Simulation summary

| formula | system | theory | remark | net atomic charge on the attacked Si (Bader) [e] | QTAIM charge of the leaving C atom [e] | QTAIM charge of the molecule's O atom [e] | net Bader charge on the transferring H [e] |
|---|---|---|---|---|---|---|---|
| p-OSG (SiCOH) with 2 CH3 per 3 Si (cell composition Si27C18O45H54) | reaction Si-CH3 + CH3OH → Si-OCH3 + CH4 of one molecule with one Si-CH3 bond, pre-reaction complex at one 1.84 Å Si–C bond chosen for a low-energy transition state, attacked Si bonded to 3 O and 1 C, leaving C bonded to 3 H and 1 Si at 111°, 111° and 112° to that bond | r2SCAN+rVV10 | the glass is a bond-switching model | 3.15 | -0.76 | -1.17 | 0.61 |